Relaxed structures from a DFT study of Br on As's site in Al8SbAs7 (F-43m)

They can include metastable forms and reference structures, such as a clean host or a free molecule. Learned potentials proposed many of the starting structures, and made any amorphous part.

A periodic cell (Al32As27BrSb4, charge +1, atomic moments summing to 0.2 μB), relaxed in DD-RSH-CAM:
64
Lattice="0 11.485 0 -11.485 0 0 0 0 11.485" pbc="T T T"
Al -4.083 1.215 1.211
Al -7.426 4.4 1.337
Al -1.403 4.318 1.42
Al -10.054 7.188 1.419
Al -7.176 10.034 1.421
Al -10.032 1.476 1.47
Al -4.254 7.251 1.479
Al -1.481 9.985 1.473
As -2.836 5.771 2.835
As -8.636 11.468 2.834
Br -5.825 2.863 2.866
As -0.002 2.874 2.863
As -8.649 5.768 2.894
As -11.467 8.624 2.857
As -5.748 8.616 2.863
As -2.845 11.465 2.888
Al -4.253 9.977 4.248
Al -1.411 1.432 4.306
Al -10.033 4.266 4.261
Al -7.179 7.193 4.304
Al -1.47 7.255 4.252
Al -10.056 10.043 4.314
Al -7.398 1.355 4.381
Al -4.075 4.533 4.529
As -11.475 0.001 5.735
Sb -5.712 0.008 5.729
Sb -0.011 5.763 5.749
As -8.61 8.62 5.733
As -2.865 8.619 5.741
As -2.844 2.849 5.758
As -8.636 2.904 5.753
As -5.761 5.769 5.758
Al -10.057 1.423 7.178
Al -4.255 1.49 7.245
Al -7.175 4.316 7.187
Al -1.479 4.264 7.238
Al -9.992 7.235 7.228
Al -4.3 7.186 7.175
Al -7.23 10.003 7.219
Al -1.429 10.057 7.165
As -8.612 0.004 8.601
As -11.466 2.881 8.599
As -5.749 2.875 8.608
As -8.604 5.748 8.611
As -2.868 5.754 8.604
As -5.73 8.625 8.597
As -0.004 8.617 8.604
As -2.866 11.482 8.604
Al -7.18 1.432 10.029
Al -1.471 1.485 9.967
Al -10.054 4.32 10.035
Al -4.253 4.258 9.971
Al -7.218 7.235 9.988
Al -1.431 7.177 10.045
Al -9.994 9.994 9.986
Al -4.3 10.047 10.037
As -8.649 2.843 11.453
As -2.837 2.901 11.453
Sb -5.716 5.741 11.478
As -11.472 5.753 11.471
As -8.606 8.611 11.473
As -2.869 8.617 11.469
As -5.761 11.464 11.455
Sb -0.012 11.474 11.459

A periodic cell (Al32As27BrSb4), relaxed in DD-RSH-CAM:
64
Lattice="0 11.485 0 -11.485 0 0 0 0 11.485" pbc="T T T"
As -5.714 0.011 0.02
As -2.931 8.545 0.007
Sb -5.939 5.481 0.261
Al -3.934 1.222 1.231
Al -10.069 1.405 1.419
Al -1.37 4.306 1.436
Al -10.033 7.181 1.436
Al -7.173 10.042 1.445
Al -4.354 7.139 1.471
Al -1.481 9.888 1.479
Al -7.558 3.844 1.897
As -2.772 5.828 2.841
As -8.673 11.441 2.817
Br -4.856 2.807 2.936
As -11.444 2.87 2.872
As -8.683 5.778 2.933
As -11.441 8.608 2.878
As -5.749 8.604 2.874
As -2.773 11.389 2.904
Al -7.528 1.875 3.868
Al -1.377 1.433 4.309
Al -10.069 4.323 4.336
Al -7.177 7.171 4.308
Al -1.479 7.323 4.281
Al -10.029 10.04 4.322
Al -4.347 10.062 4.277
Al -3.935 4.509 4.518
Sb -5.907 0.227 5.513
As -5.713 5.723 5.731
As -2.773 2.838 5.838
As -8.674 2.926 5.785
Sb -0.082 5.796 5.812
As -8.584 8.614 5.755
As -2.929 8.667 5.752
As -11.465 11.473 5.753
Al -7.176 10.078 7.15
Al -10.031 1.42 7.186
Al -4.348 1.465 7.164
Al -7.173 4.297 7.184
Al -9.981 7.239 7.246
Al -4.317 7.189 7.207
Al -1.441 10.051 7.176
Al -1.48 4.263 7.338
As -11.441 2.863 8.62
As -5.749 2.868 8.622
As -8.585 5.743 8.621
As -5.778 8.6 8.627
As -0.01 8.607 8.619
As -8.586 11.472 8.612
As -2.93 11.476 8.56
As -2.931 5.734 8.681
Al -1.479 1.46 9.905
Al -10.033 4.306 10.046
Al -9.982 9.981 9.988
Al -4.317 10.02 10.038
Al -7.177 1.434 10.055
Al -4.354 4.271 10.088
Al -7.188 7.123 10.104
Al -1.448 7.166 10.06
As -8.684 2.808 11.448
As -2.771 2.901 11.399
Sb -0.083 11.414 11.431
As -11.458 5.752 11.475
As -8.586 8.606 11.483

A periodic cell (Al32As27BrSb4, charge -1, atomic moments summing to 0.3 μB), relaxed in DD-RSH-CAM:
64
Lattice="0 11.485 0 -11.485 0 0 0 0 11.485" pbc="T T T"
As -2.932 8.57 0.01
Sb -5.933 5.501 0.246
Al -3.681 0.834 0.839
Al -10.067 1.426 1.423
Al -1.409 4.321 1.444
Al -10.04 7.17 1.435
Al -7.211 10.042 1.429
Al -4.345 7.152 1.466
Al -1.498 9.924 1.489
Al -7.495 3.844 1.896
As -8.669 11.465 2.824
As -11.471 2.877 2.872
Br -4.798 2.853 2.948
As -8.667 5.772 2.923
As -2.789 5.846 2.863
As -11.435 8.615 2.872
As -5.76 8.619 2.861
As -2.787 11.418 2.921
Al -7.462 1.892 3.848
Al -1.413 1.454 4.326
Al -10.07 4.324 4.32
Al -7.189 7.186 4.306
Al -1.478 7.332 4.277
Al -10.035 10.057 4.314
Al -4.348 10.074 4.266
Al -4.009 4.488 4.486
Sb -5.903 0.239 5.513
As -11.476 0.004 5.744
As -5.736 5.742 5.733
As -2.934 8.672 5.744
As -8.661 2.932 5.76
As -2.784 2.881 5.847
Sb -0.073 5.806 5.804
As -8.596 8.63 5.753
Al -7.174 10.084 7.143
Al -10.036 1.438 7.16
Al -4.34 1.482 7.159
Al -7.189 4.312 7.181
Al -4.328 7.193 7.193
Al -9.992 7.257 7.249
Al -1.462 10.074 7.168
Al -1.476 4.281 7.338
As -2.937 0.01 8.564
As -11.437 2.871 8.612
As -5.769 2.871 8.617
As -8.597 5.76 8.624
As -5.763 8.614 8.614
As -0.034 8.621 8.62
As -8.612 11.477 8.581
As -2.937 5.744 8.67
Al -1.499 1.488 9.921
Al -7.23 1.438 10.036
Al -10.044 4.317 10.05
Al -9.995 9.995 9.985
Al -4.359 4.274 10.078
Al -7.182 7.141 10.089
Al -1.47 7.169 10.07
Al -4.324 10.066 10.069
As -2.799 2.925 11.408
Sb -0.086 11.436 11.434
As -8.683 2.838 11.456
As -11.478 5.752 11.478
As -8.61 8.594 11.47
As -5.815 11.482 11.457

A periodic cell (Al32As27BrSb4, charge -2), relaxed in DD-RSH-CAM:
64
Lattice="0 11.485 0 -11.485 0 0 0 0 11.485" pbc="T T T"
As -11.48 5.745 0.004
As -2.911 8.529 0.015
Sb -5.936 5.503 0.235
Al -3.542 0.617 0.643
Al -10.069 1.424 1.423
Al -1.435 4.312 1.435
Al -10.041 7.163 1.441
Al -7.232 10.054 1.404
Al -4.342 7.141 1.468
Al -1.527 9.943 1.482
Al -7.483 3.837 1.888
As -5.764 8.63 2.847
As -8.676 11.463 2.833
As -11.484 2.873 2.871
As -8.656 5.766 2.926
As -2.786 5.849 2.877
As -11.435 8.626 2.866
As -2.802 11.453 2.916
Br -4.805 2.881 2.974
Al -7.451 1.886 3.842
Al -4.33 10.083 4.249
Al -1.429 1.445 4.332
Al -10.072 4.318 4.311
Al -7.183 7.194 4.304
Al -1.472 7.339 4.275
Al -10.038 10.058 4.319
Al -4.017 4.498 4.497
Sb -5.905 0.226 5.509
As -11.475 0.008 5.745
As -5.735 5.759 5.745
As -2.941 8.663 5.74
As -8.655 2.936 5.754
Sb -0.065 5.808 5.805
As -8.591 8.634 5.756
As -2.782 2.894 5.853
Al -4.347 1.489 7.147
Al -10.041 1.444 7.153
Al -7.186 4.315 7.184
Al -4.344 7.216 7.218
Al -7.157 10.073 7.161
Al -1.47 10.072 7.152
Al -1.47 4.28 7.344
Al -9.989 7.262 7.254
As -2.929 0.023 8.527
As -11.439 2.865 8.623
As -5.784 2.861 8.626
As -8.593 5.764 8.628
As -0.047 8.615 8.623
As -8.631 11.472 8.558
As -2.947 5.733 8.658
As -5.71 8.675 8.667
Al -1.526 1.485 9.941
Al -7.276 1.423 10.037
Al -9.99 9.986 9.981
Al -10.053 4.327 10.053
Al -4.351 4.257 10.086
Al -1.476 7.135 10.073
Al -7.159 7.163 10.072
Al -4.23 10.187 10.195
As -2.836 2.905 11.444
Sb -0.075 11.429 11.428
As -5.889 0.044 11.476
As -8.699 2.851 11.454
As -8.617 8.574 11.466
